Computed values

compound	symmetry	case	functional	calculated E_g (direct) [eV]
AlPb2TaO6	Pmm2	lattice parameters set to ScPb2TaO6 values	HSE06	3.759